Calculated properties

## β-Si3N4(0001) with 6.0 Cl per nm² alongside 6.0 NH per nm², recoil ejection of SiCl from the surface, center-of-mass impulse on SiCl along the outward normal, with its Si atom 1.80 Å below the highest atom and 3 Si-N bonds to the substrate, cell area 1.50 nm², T = 0 K
r2SCAN results
mean length of its Si-N bonds to the surface before the kick: 1.71 Å
Si-Cl interatomic distance within the group, before the kick: 2.07 Å
initial net Bader charge of the group: 2.28 e
q_Bader of the kicked Si (before the kick): 3.04 e
average QTAIM charge of the N atoms directly bonded to it before the impulse: -2.21 e